Simulation summary

Compound; System; Method; Remark; Result
SrO in the rock-salt structure with Mg occupying 4 of the 16 Sr sites in the cell; one quasi-random cell, stress-free, space group P1; HSE06 on r2SCAN+rVV10 geometries; not checked against measurements; calculated electronic band gap 4.83 eV
Fe monomer on Ir(111); -; PBEsol; the same calculation in r2SCAN+rVV10 missed its lab check on barriers; minimum activation energy for surface diffusion by hopping 0.279 eV